Relaxed structures from a DFT study of interstitial N at the Si core of the Lomer edge dislocation in SiC (F-43m)

They can include metastable forms and reference structures, such as a clean host or a free molecule. Learned potentials proposed many of the starting structures, and made any amorphous part.

The host after the guest has left (280 C and 280 Si atoms), relaxed in r2SCAN:
560
Lattice="15.3561 -15.482 -1.5404 15.3562 15.482 1.5401 0 0 12.3218" pbc="T T T"
Si 15.301 -13.82 0.001
C 13.905 -12.652 0
C 16.949 -12.721 0.001
Si 15.736 -9.394 0.001
Si 18.806 -9.431 0.006
Si 12.73 -9.317 0
Si 9.724 -9.205 0.001
C 14.269 -8.263 0
C 17.301 -8.299 0.003
C 20.407 -8.332 0.01
C 8.186 -8.19 0.002
C 11.265 -8.204 0.001
Si 9.735 -5.151 0.002
Si 6.671 -5.133 0.002
Si 12.744 -5.076 -0.001
Si 15.748 -5.004 0
Si 18.826 -4.951 0.001
Si 21.969 -4.882 0.001
Si 25.122 -4.886 -0.001
C 8.212 -4.144 0.004
C 11.211 -4.057 0.001
C 5.202 -4.029 0
C 14.191 -3.931 -0.002
C 17.229 -3.869 -0.001
C 20.347 -3.795 0
C 26.749 -3.796 -0.001
C 23.548 -3.697 0
Si 7.126 -0.943 0.001
Si 12.282 -0.85 -0.023
Si 4.18 -0.665 0.007
Si 1.12 -0.581 0.002
Si 15.275 -0.618 -0.005
Si 18.368 -0.525 -0.002
Si 28.728 -0.518 0
Si 21.557 -0.368 -0.001
Si 25.536 -0.367 0
Si 9.636 -0.772 0.091
C 15.06 -14.906 1.541
Si 14.064 -11.564 1.54
Si 17.109 -11.629 1.542
C 18.742 -10.552 1.543
C 15.653 -10.487 1.54
C 12.67 -10.373 1.54
Si 8.188 -7.175 1.54
Si 11.269 -7.183 1.541
Si 14.286 -7.198 1.54
Si 17.323 -7.193 1.543
Si 20.425 -7.194 1.547
Si 23.541 -7.212 1.541
C 6.649 -6.158 1.539
C 9.735 -6.169 1.541
C 12.779 -6.121 1.54
C 15.792 -6.09 1.541
C 18.864 -6.071 1.543
C 21.988 -6.037 1.541
Si 8.234 -3.118 1.525
Si 5.287 -2.977 1.532
Si 14.082 -2.862 1.548
Si 17.113 -2.769 1.539
Si 20.265 -2.67 1.54
Si 26.832 -2.671 1.54
Si 23.548 -2.541 1.54
C 6.817 -1.99 1.52
C 9.666 -2.005 1.549
C 3.941 -1.745 1.544
C 15.488 -1.69 1.539
C 18.572 -1.618 1.539
C 28.527 -1.615 1.54
C 21.778 -1.483 1.54
C 25.317 -1.484 1.54
Si 9.926 1.403 1.529
Si 3.028 1.604 1.543
Si 13.299 1.554 1.521
Si 16.413 1.65 1.534
Si 19.437 1.755 1.538
Si 27.641 1.757 1.54
Si 22.251 2.085 1.54
Si 24.828 2.085 1.54
C 11.519 2.562 1.491
C 4.743 2.671 1.546
C 14.738 2.731 1.527
C 17.808 2.825 1.537
C 20.697 3.048 1.54
C 26.38 3.048 1.541
C 23.539 3.322 1.541
Si 9.734 5.927 1.534
Si 12.893 6.019 1.529
Si 15.983 6.081 1.536
Si 18.996 6.167 1.54
Si 22.002 6.279 1.541
C 8.175 7.106 1.54
C 11.287 7.11 1.533
C 14.41 7.165 1.535
C 17.455 7.22 1.539
C 20.463 7.283 1.541
Si 19.015 10.431 1.54
Si 12.911 10.527 1.539
Si 16.005 10.495 1.539
C 14.518 11.619 1.54
C 17.576 11.584 1.541
Si 11.147 -3.031 1.553
C 12.509 -1.823 1.56
Si 6.2 1.467 1.552
C 8.081 2.447 1.555
Si 6.582 5.978 1.558
Si 15.306 -13.82 3.081
C 13.909 -12.652 3.081
C 16.958 -12.722 3.082
Si 15.74 -9.397 3.08
Si 18.818 -9.437 3.083
Si 12.731 -9.318 3.081
Si 9.724 -9.204 3.081
C 14.272 -8.266 3.08
C 17.308 -8.304 3.081
C 20.421 -8.344 3.083
C 8.185 -8.188 3.081
C 11.265 -8.205 3.081
Si 9.725 -5.154 3.081
Si 6.664 -5.136 3.075
Si 12.742 -5.082 3.083
Si 15.743 -5.003 3.082
Si 18.822 -4.947 3.081
Si 21.969 -4.882 3.081
Si 25.122 -4.886 3.08
C 8.202 -4.143 3.069
C 11.206 -4.071 3.088
C 5.195 -4.03 3.073
C 14.184 -3.932 3.085
C 17.222 -3.866 3.08
C 20.345 -3.793 3.08
C 26.748 -3.797 3.08
C 23.547 -3.697 3.08
Si 7.053 -1.012 3.087
Si 9.353 -1.048 3.107
Si 4.178 -0.665 3.086
Si 12.204 -0.695 3.064
Si 1.121 -0.581 3.082
Si 15.257 -0.596 3.074
Si 18.36 -0.521 3.078
Si 28.729 -0.517 3.081
Si 21.553 -0.367 3.08
Si 25.535 -0.366 3.08
C 5.893 0.393 3.087
C 10.47 0.377 3.078
C 2.792 0.52 3.083
C 13.577 0.499 3.072
C 16.666 0.569 3.076
C 19.763 0.671 3.079
C 27.322 0.671 3.081
C 22.723 1.068 3.081
C 24.359 1.067 3.081
Si 8.144 3.598 3.099
Si 11.434 3.716 3.055
Si 4.884 3.773 3.088
Si 14.598 3.832 3.068
Si 17.655 3.915 3.077
Si 20.606 4.101 3.08
Si 26.472 4.1 3.081
Si 23.54 4.288 3.081
C 6.567 4.804 3.091
C 9.758 4.767 3.076
C 12.948 4.887 3.059
C 16.058 4.983 3.073
C 19.051 5.109 3.079
C 22.01 5.272 3.081
C 25.069 5.271 3.081
Si 11.291 8.265 3.076
Si 14.405 8.281 3.075
Si 17.45 8.293 3.078
Si 20.467 8.309 3.079
C 9.742 9.439 3.079
C 12.861 9.397 3.077
C 15.944 9.398 3.078
C 18.962 9.378 3.078
Si 14.636 12.721 3.081
Si 17.699 12.668 3.082
C 16.269 13.813 3.082
C 15.06 -14.906 4.621
Si 14.065 -11.563 4.621
Si 17.111 -11.629 4.622
C 18.746 -10.554 4.622
C 15.654 -10.488 4.621
C 12.67 -10.372 4.621
Si 8.185 -7.175 4.622
Si 11.266 -7.184 4.621
Si 14.286 -7.201 4.62
Si 17.324 -7.195 4.618
Si 20.425 -7.194 4.618
Si 23.541 -7.213 4.621
C 6.646 -6.155 4.619
C 9.729 -6.169 4.622
C 12.778 -6.126 4.621
C 15.792 -6.094 4.618
C 18.864 -6.071 4.618
C 21.988 -6.038 4.62
Si 8.19 -3.162 4.627
Si 5.258 -2.998 4.624
Si 11.13 -3.026 4.623
Si 14.052 -2.837 4.612
Si 17.103 -2.765 4.617
Si 20.262 -2.67 4.619
Si 26.831 -2.671 4.62
Si 23.547 -2.541 4.62
C 9.614 -2.054 4.64
C 6.777 -2.028 4.626
C 12.454 -1.774 4.605
C 3.929 -1.748 4.624
C 15.472 -1.68 4.615
C 18.565 -1.616 4.618
C 28.526 -1.615 4.62
C 21.775 -1.483 4.62
C 25.316 -1.484 4.62
Si 6.224 1.448 4.629
Si 10.145 1.427 4.613
Si 3.038 1.603 4.624
Si 13.331 1.584 4.612
Si 16.422 1.655 4.616
Si 19.441 1.757 4.619
Si 27.643 1.757 4.621
Si 22.253 2.085 4.621
Si 24.829 2.085 4.621
C 8.159 2.415 4.628
C 11.594 2.644 4.612
C 4.765 2.664 4.625
C 14.763 2.747 4.614
C 17.816 2.828 4.618
C 20.7 3.049 4.621
C 26.382 3.048 4.621
C 23.541 3.322 4.621
Si 9.744 5.933 4.621
Si 6.605 5.956 4.628
Si 12.894 6.019 4.609
Si 15.984 6.08 4.614
Si 18.996 6.168 4.619
Si 22.001 6.28 4.621
C 8.182 7.106 4.622
C 11.293 7.114 4.617
C 14.411 7.164 4.612
C 17.455 7.22 4.617
C 20.463 7.284 4.62
Si 19.01 10.429 4.616
Si 12.91 10.525 4.619
Si 16.002 10.493 4.619
C 14.516 11.618 4.62
C 17.571 11.581 4.621
C 14.181 -3.928 6.145
Si 12.22 -0.701 6.144
C 10.497 0.367 6.141
Si 15.302 -13.82 6.162
C 13.906 -12.652 6.161
C 16.952 -12.721 6.162
Si 15.736 -9.395 6.16
Si 18.81 -9.433 6.157
Si 12.728 -9.317 6.161
Si 9.722 -9.203 6.162
C 14.268 -8.265 6.16
C 17.303 -8.302 6.157
C 20.41 -8.334 6.153
C 8.184 -8.186 6.164
C 11.262 -8.203 6.162
Si 9.723 -5.156 6.164
Si 6.653 -5.146 6.167
Si 12.74 -5.08 6.158
Si 15.742 -5.002 6.152
Si 18.823 -4.949 6.157
Si 21.968 -4.882 6.16
Si 25.122 -4.886 6.16
C 8.188 -4.161 6.171
C 11.203 -4.069 6.159
C 5.185 -4.039 6.168
C 17.222 -3.867 6.156
C 20.344 -3.794 6.159
C 26.748 -3.797 6.16
C 23.546 -3.697 6.16
Si 7.046 -1.017 6.169
Si 9.349 -1.039 6.17
Si 4.175 -0.667 6.165
Si 1.12 -0.581 6.162
Si 15.266 -0.597 6.156
Si 18.365 -0.521 6.159
Si 28.728 -0.517 6.161
Si 21.555 -0.367 6.16
Si 25.536 -0.366 6.161
C 5.891 0.391 6.17
C 2.79 0.52 6.163
C 13.591 0.5 6.152
C 16.675 0.569 6.156
C 19.767 0.671 6.159
C 27.322 0.671 6.161
C 22.725 1.068 6.161
C 24.361 1.067 6.161
Si 8.163 3.575 6.172
Si 4.89 3.77 6.164
Si 11.467 3.752 6.154
Si 14.613 3.842 6.155
Si 17.663 3.918 6.159
Si 20.61 4.103 6.161
Si 26.472 4.101 6.161
Si 23.541 4.289 6.162
C 6.577 4.795 6.164
C 9.77 4.768 6.165
C 12.971 4.91 6.155
C 16.069 4.99 6.157
C 19.056 5.113 6.16
C 22.012 5.274 6.162
C 25.069 5.273 6.162
Si 11.292 8.264 6.16
Si 14.405 8.28 6.156
Si 17.45 8.293 6.158
Si 20.465 8.31 6.16
C 9.743 9.438 6.16
C 12.862 9.396 6.159
C 15.943 9.397 6.158
C 18.96 9.379 6.159
Si 14.633 12.721 6.161
Si 17.691 12.666 6.162
C 16.263 13.812 6.162
C 15.054 -14.908 7.702
Si 14.058 -11.563 7.702
Si 17.094 -11.627 7.702
C 15.644 -10.484 7.701
C 18.721 -10.542 7.699
C 12.666 -10.371 7.701
Si 8.186 -7.173 7.706
Si 11.266 -7.182 7.703
Si 14.284 -7.198 7.699
Si 17.321 -7.194 7.697
Si 20.423 -7.195 7.697
Si 23.537 -7.211 7.7
C 6.649 -6.152 7.715
C 9.73 -6.166 7.707
C 12.776 -6.12 7.7
C 15.791 -6.092 7.693
C 18.863 -6.073 7.698
C 21.986 -6.037 7.7
Si 8.197 -3.152 7.714
Si 5.266 -2.989 7.711
Si 11.141 -3.027 7.695
Si 14.077 -2.856 7.679
Si 17.115 -2.769 7.696
Si 20.266 -2.671 7.699
Si 26.831 -2.671 7.7
Si 23.548 -2.541 7.7
C 6.787 -2.013 7.72
C 9.625 -2.049 7.706
C 12.5 -1.811 7.66
C 3.929 -1.747 7.705
C 15.492 -1.69 7.692
C 18.575 -1.619 7.698
C 28.525 -1.615 7.701
C 21.78 -1.484 7.7
C 25.316 -1.484 7.701
Si 10.211 1.397 7.698
Si 6.215 1.459 7.709
Si 3.03 1.603 7.704
Si 13.361 1.572 7.697
Si 16.436 1.652 7.698
Si 19.447 1.756 7.7
Si 27.642 1.757 7.701
Si 22.255 2.085 7.701
Si 24.831 2.085 7.701
C 8.117 2.419 7.722
C 11.62 2.643 7.694
C 4.751 2.668 7.705
C 14.779 2.747 7.696
C 17.825 2.829 7.699
C 26.382 3.049 7.701
C 20.704 3.05 7.701
C 23.542 3.323 7.702
Si 9.74 5.926 7.707
Si 6.587 5.972 7.692
Si 12.902 6.027 7.698
Si 15.989 6.084 7.699
Si 19 6.171 7.701
Si 22.002 6.281 7.703
C 8.178 7.105 7.702
C 11.292 7.111 7.704
C 14.417 7.169 7.699
C 17.459 7.224 7.7
C 20.466 7.29 7.704
Si 19.004 10.424 7.704
Si 12.909 10.526 7.7
Si 16 10.492 7.7
C 14.514 11.618 7.7
C 17.567 11.58 7.702
C 10.702 0.239 9.121
Si 15.287 -13.819 9.242
C 13.894 -12.652 9.242
C 16.916 -12.72 9.243
Si 15.733 -9.394 9.241
Si 18.802 -9.431 9.241
Si 12.728 -9.317 9.241
Si 9.723 -9.204 9.243
C 14.267 -8.263 9.241
C 17.298 -8.299 9.24
C 20.405 -8.335 9.242
C 8.185 -8.189 9.245
C 11.264 -8.203 9.242
Si 9.728 -5.149 9.248
Si 12.742 -5.076 9.24
Si 15.749 -5.007 9.232
Si 18.826 -4.951 9.239
Si 21.969 -4.883 9.24
Si 25.122 -4.886 9.24
C 11.203 -4.058 9.242
C 14.194 -3.938 9.223
C 17.229 -3.87 9.237
C 20.347 -3.795 9.24
C 26.748 -3.796 9.241
C 23.547 -3.697 9.241
Si 9.399 -1.024 9.248
Si 12.316 -0.764 9.191
Si 4.172 -0.663 9.243
Si 1.117 -0.581 9.241
Si 15.3 -0.607 9.233
Si 18.378 -0.524 9.238
Si 28.727 -0.518 9.241
Si 21.56 -0.367 9.24
Si 25.536 -0.366 9.241
C 2.78 0.519 9.244
C 13.652 0.475 9.23
C 16.702 0.563 9.236
C 19.778 0.669 9.24
C 27.32 0.67 9.241
C 22.729 1.068 9.241
C 24.363 1.068 9.241
Si 8.066 3.633 9.224
Si 11.476 3.726 9.238
Si 4.848 3.782 9.238
Si 14.622 3.835 9.239
Si 17.667 3.917 9.24
Si 20.612 4.102 9.241
Si 26.47 4.101 9.242
Si 23.541 4.289 9.242
C 6.524 4.84 9.225
C 12.97 4.905 9.24
C 16.072 4.99 9.239
C 19.058 5.113 9.241
C 22.013 5.274 9.242
C 25.068 5.273 9.242
Si 11.291 8.265 9.242
Si 14.406 8.282 9.241
Si 17.451 8.293 9.243
Si 20.467 8.311 9.248
C 9.741 9.438 9.241
C 12.861 9.397 9.241
C 15.944 9.398 9.242
C 18.962 9.379 9.248
Si 14.633 12.721 9.241
Si 17.692 12.667 9.242
C 16.263 13.812 9.242
Si 6.67 -5.128 9.259
C 8.211 -4.129 9.273
C 5.199 -4.026 9.256
Si 7.075 -0.973 9.251
C 5.873 0.404 9.254
C 9.748 4.745 9.261
Si 10.456 1.341 10.555
C 12.537 -1.841 10.736
C 8.823 1.74 10.668
C 15.056 -14.908 10.782
Si 14.057 -11.563 10.782
Si 17.092 -11.627 10.783
C 15.642 -10.484 10.783
C 18.718 -10.54 10.787
C 12.666 -10.371 10.782
Si 8.19 -7.175 10.785
Si 11.27 -7.183 10.783
Si 14.285 -7.197 10.781
Si 17.321 -7.193 10.782
Si 20.423 -7.194 10.784
Si 23.536 -7.211 10.781
C 6.651 -6.158 10.788
C 9.736 -6.169 10.785
C 12.779 -6.119 10.781
C 15.792 -6.089 10.779
C 18.864 -6.072 10.782
C 21.986 -6.037 10.782
Si 8.245 -3.097 10.819
Si 5.294 -2.969 10.793
Si 11.147 -3.012 10.781
Si 14.099 -2.874 10.764
Si 17.122 -2.773 10.778
Si 20.269 -2.672 10.781
Si 26.832 -2.671 10.781
Si 23.549 -2.541 10.781
C 6.827 -1.976 10.804
C 9.668 -1.951 10.836
C 3.944 -1.742 10.786
C 15.503 -1.697 10.774
C 18.58 -1.621 10.779
C 28.527 -1.614 10.781
C 21.782 -1.484 10.781
C 25.317 -1.483 10.781
Si 6.045 1.492 10.798
Si 2.985 1.611 10.783
Si 13.421 1.552 10.775
Si 16.451 1.651 10.776
Si 19.452 1.755 10.78
Si 27.637 1.757 10.781
Si 22.256 2.085 10.781
Si 24.829 2.085 10.782
C 7.703 2.568 10.812
C 11.766 2.599 10.783
C 4.639 2.687 10.785
C 14.816 2.736 10.777
C 17.836 2.826 10.779
C 20.707 3.05 10.781
C 26.378 3.049 10.782
C 23.542 3.323 10.782
Si 9.729 5.93 10.781
Si 6.58 5.976 10.78
Si 12.894 6.023 10.78
Si 15.985 6.082 10.78
Si 18.997 6.168 10.783
Si 22.002 6.279 10.783
C 8.171 7.108 10.782
C 11.287 7.111 10.781
C 14.412 7.166 10.781
C 17.457 7.221 10.782
C 20.464 7.284 10.785
Si 19.013 10.431 10.789
Si 12.911 10.527 10.781
Si 16.004 10.494 10.782
C 14.517 11.619 10.781
C 17.573 11.583 10.784
C 5.886 0.407 12.331
C 2.786 0.52 12.324
C 13.573 0.465 12.312
C 16.674 0.562 12.317
C 19.768 0.67 12.32
C 27.32 0.67 12.322
C 22.725 1.068 12.322
C 24.36 1.067 12.322
Si 11.452 3.703 12.308
Si 4.841 3.783 12.332
Si 14.609 3.832 12.314
Si 17.66 3.915 12.319
Si 20.609 4.101 12.321
Si 26.47 4.101 12.322
Si 23.54 4.288 12.322
C 9.734 4.743 12.304
C 6.515 4.845 12.344
C 12.952 4.892 12.315
C 16.064 4.986 12.319
C 19.054 5.11 12.322
C 22.011 5.272 12.323
C 25.068 5.272 12.323
Si 11.29 8.266 12.319
Si 14.405 8.282 12.32
Si 17.451 8.293 12.322
Si 20.468 8.309 12.325
C 9.74 9.439 12.321
C 12.861 9.398 12.32
C 15.945 9.399 12.322
C 18.963 9.377 12.325
Si 14.637 12.722 12.322
Si 17.702 12.669 12.323
C 16.269 13.813 12.323
Si 8.043 3.657 12.369
